[r²SCAN] SrPd2GaAs in P4/nmm, no. 129: ρλ along the worst axis = 16.5 ×10⁻¹⁶ Ω m²
[r²SCAN] Y3Cu2Ga9 in Immm, no. 71: ρλ along the worst axis = 22.1 ×10⁻¹⁶ Ω m²
[r²SCAN] ZrZn in Pnma: ρλ along the worst axis = 27.4 ×10⁻¹⁶ Ω m²
[r²SCAN] Sc3Mg2Cu2 in Cmmm: ρλ along the worst axis = 23.9 ×10⁻¹⁶ Ω m², charge-current spin polarization P_j = -6 %
[r²SCAN] V2Co3Ru in Cmmm: ρλ along the worst axis = 16.7 ×10⁻¹⁶ Ω m²
[r²SCAN] Lu2PtSi in Amm2, no. 38: ρλ along the worst axis = 39.4 ×10⁻¹⁶ Ω m²
[r²SCAN] Sc3Rh in Immm, no. 71: ρλ along the worst axis = 16.3 ×10⁻¹⁶ Ω m²
[r²SCAN] Ba4PdPt3 in Pmm2, no. 25: ρλ along the worst axis = 329 ×10⁻¹⁶ Ω m²
[r²SCAN] La2YCo2 in C2/c: ρλ along the worst axis = 36.4 ×10⁻¹⁶ Ω m²
[r²SCAN] Mg2Pd3Si2 in R3m, no. 160: ρλ along the worst axis = 14.8 ×10⁻¹⁶ Ω m²
[r²SCAN] SrNi2Ga2 in P4/nmm, no. 129: ρλ along the worst axis = 28.2 ×10⁻¹⁶ Ω m²
[r²SCAN] MgAg2Zn in Imm2, no. 44: ρλ along the worst axis = 16.6 ×10⁻¹⁶ Ω m²
[r²SCAN+U] Sr2NiPtO6 in P21/c, no. 14: ρλ along the worst axis = 79.4 ×10⁻¹⁶ Ω m², charge-current spin polarization P_j = -100 %
[r²SCAN] BaRuInGa2 in P4/mmm, no. 123: ρλ along the worst axis = 39.5 ×10⁻¹⁶ Ω m²
[r²SCAN] Fe2IrSi in Immm, no. 71: ρλ along the worst axis = 17.7 ×10⁻¹⁶ Ω m², charge-current spin polarization P_j = 37 %
[r²SCAN] Mn2AlB2 in P4/mbm: ρλ along the worst axis = 84.5 ×10⁻¹⁶ Ω m²